Compound, System, Functional, Remark, Result
nitrogen substituting for oxygen in amorphous indium zinc oxide with In:Zn = 5:1, "at an O site originally bonded to Zn at 2.04 Å, In at 2.27 Å, In at 2.32 Å, In at 2.43 Å, In at 2.53 Å, Fermi level at the conduction band minimum, against ½N2 and ½O2", HSE06 hybrid DFT, "a learned potential made the glass; not checked against measurements, and a related check on crystals missed; one site in one model", E_f (q = +1) 4.71 eV; E_f (q = -1) 4.11 eV
O₂ as a molecular interstitial in an amorphous Ga₂O₃ matrix, "vs. gas-phase O₂, Fermi level set to the CB edge, site by a void, relaxed structure for q = 0: triplet O₂, zero metal coordination on each O", HSE06 hybrid DFT, "a learned potential made the glass; not checked against measurements, and a related check on crystals missed; without dispersion; one site in one model", E_f (q = 0) 0.61 eV; E_f (q = -1) -0.47 eV; E_f (q = -2) -1.22 eV
Mo(PF₃)(ads) on hex. MoSi₂(101̄1) (Si-term.), -, r2SCAN+rVV10//rev-vdW-DF2, the same calculation in rev-vdW-DF2 missed its lab check, "formation energy taking Mo(s), HF(g), PH₃(g) and H₂(g) as the reference states -1.90 eV"
interstitial H near the interface of amorphous SiO2 on amorphous InGaZnO4, "0.6 Å into the amorphous InGaZnO4 from interface 2, bonded to 1 O at charge +1, bonded to 1 O at charge -1, Fermi level at the VBM of amorphous InGaZnO4, against H2 molecules", HISS, "one site in one model; the H stays a proton, with its electrons on the stack's own atoms; its depth differs with its charge; not checked against measurements", E_f (q = -1) 3.87 eV
SiF/Ir(111), -, r2SCAN+rVV10//rev-vdW-DF2, the same calculation in rev-vdW-DF2 missed its lab check, "formation energy referenced to gas-phase HF, SiH₄ and H₂ -3.64 eV"
F_O defect in a-In-Ga-Zn-O with a cation ratio of In:Ga:Zn = 10:1:1, "O position with first-shell In at 2.01, 2.12, 2.14 Å in the undefected host, EF at the CB minimum, (1/2)F₂ and (1/2)O₂ as energy references", HISS, a learned potential made the glass; not checked against measurements; one site in one model, E_f (q = +1) -1.00 eV; E_f (q = -1) 0.05 eV
CHCCCH2CHC adsorbed on Rh(211), -, rev-vdW-DF2, this method missed its lab check, reaction energy of formation from gaseous CH₄ and gaseous H₂ 5.40 eV
CNH₂ on Al/Co-terminated CoAl(110), -, r2SCAN+rVV10//rev-vdW-DF2, the same calculation in rev-vdW-DF2 missed its lab check; the slab's lower magnetic state isn't used, "formation energy referenced to gas-phase CH₄, NH₃ and H₂ 0.68 eV"